Calculated properties

1. α-quartz SiO2 (space group P3221), Zr on Si's site next to interstitial H, charge -1, C1 symmetry, local vibrational mode: the highest of 4, mainly a stretch of Zr-H: RPBE at r²SCAN's lattice vibrational wavenumber in the harmonic approximation using a cell with 72 sites and a single k point 1612 cm⁻¹